Simulation summary

Formula; Space group; Case; Functional; Remark; Quadrupole coupling eQVzz/h of ¹⁷O [MHz]
HfZrO4; Pc; silicon on the hafnium site adjacent to an oxygen-site vacancy (SiHf–VO), polar orthorhombic phase, Hf and Zr in alternate (001) planes, charge -1, spin 1/2, on the O site with 2 Hf and 1 Zr at a mean 2.11 Å, about C1 symmetry, nucleus: O with 2 Zr at 2.07 to 2.12 Å and 1 Hf at 2.13 Å, 2.77 Å from the atom with the most spin; PBEsol on HSE06 geometries; the sign means little, as η is near 1; -1.10